Simulation summary

HfSnPb (C2/m) (2/2 superlattice) was studied in DFT (r2SCAN), where its density equals 11.71 g cm⁻³, its mean nearest-neighbour distance equals 2.998 angstrom, its cell length a equals 15.78 angstrom, its unit cell dimension b equals 4.196 angstrom, its c-axis length equals 8.645 angstrom and its cell angle beta (conventional cell) equals 90.01 degrees.
Within DFT (PBEsol), Er2BiSe (R-3m) is found to have a density of 9.462 g cm⁻³, a mean nearest-neighbour distance of 2.977 angstrom, a cell length a of 4.239 angstrom, a c-axis length of 21.06 angstrom and an average distance between Bi and its 6 nearest neighbours of 3.085 angstrom.
KRbBr2F2 (Cmme) (2/2 superlattice) was studied in hybrid DFT (HSE06), where its density equals 3.414 g cm⁻³, its mean nearest-neighbour distance equals 2.519 angstrom, its cell length a equals 5.655 angstrom, its unit cell dimension b equals 19.73 angstrom, its c-axis length equals 11.24 angstrom and its average distance between Rb and its 5 nearest neighbours equals 2.853 angstrom.
Sc2Rh4Ni2BC (P4/mmm) (2/2 superlattice) was studied in DFT (r2SCAN), where its density equals 8.238 g cm⁻³, its mean nearest-neighbour distance equals 2.147 angstrom, its cell length a equals 4.088 angstrom, its c-axis length equals 15.48 angstrom, its average distance between B and its 6 nearest neighbours equals 2.020 angstrom and its average distance between C and its 6 nearest neighbours equals 1.997 angstrom.